Calculations on BiMoO4F [P21/c] with r2SCAN yield an electron effective mass me* at 17° from the (001) normal of 0.86 m_0, a conduction-band effective mass along b of 2.0 m_0 and an electron effective mass me* at 17° from a of 3.1 m_0.
With r2SCAN, we obtain for Ta2Ac2O7Cl2 [C2/m, monoclinic] a conduction-band effective mass along b of 1.2 m_0, an electron effective mass m* along a direction tilted 15° from the reciprocal axis a* of 11 m_0 and an electron effective mass me* at 15° from c of 22 m_0.
Calculations on BaBr2F8 [I-4] with r2SCAN yield an electron effective mass in the ab plane of 7.0 m_0 and a me* along c of 8.0 m_0.
Calculations on IrMgCa2O6 [P21/c, monoclinic] with r2SCAN yield an electron effective mass me* at 11° from the (001) normal of 0.89 m_0, a conduction-band effective mass along b of 1.6 m_0 and an electron effective mass me* at 11° from a of 1.8 m_0.
With r²SCAN+U, we obtain for CoRhF6 [C2] a conduction-band effective mass along b of 3.0 m_0, an electron effective mass me* at 5° to [10−1] of 3.0 m_0 and an electron effective mass me* at 8° to [101] of 6.8 m_0.
Calculations on NiSnSbO6 [C2/c] with r²SCAN+U yield an electron effective mass me* at 5° to [101] of 4.6 m_0, an electron effective mass me* at 21° to [10−1] of 8.4 m_0 and a conduction-band effective mass along b of 16 m_0.
Calculations on Hg3MgTe4 [I-42m, tetragonal] with r²SCAN+rVV10 yield an electron effective mass in the ab plane of 0.050 m_0 and a me* along c of 0.054 m_0.
Calculations on W3Sc2Ba6O18 [R-3m, rhombohedral] with r2SCAN yield an electron effective mass in the ab plane of 1.3 m_0.